Calculated properties

Pb adatom on W(100) by r²SCAN+rVV10 (remark: this method missed its lab check on barriers; the slab's magnetism may be an artefact) -> hopping diffusion barrier in the second easiest direction 1.215 eV
a single Al adatom on Si(100)-(2×1), with one OH and one H on each dimer, and every OH on the same side of the row by r²SCAN+rVV10 (remark: this method missed its lab check on barriers; the adatom is only metastable, as it can react with the surface; may depend on the cell and k-mesh) -> hopping diffusion barrier in the second easiest direction 0.784 eV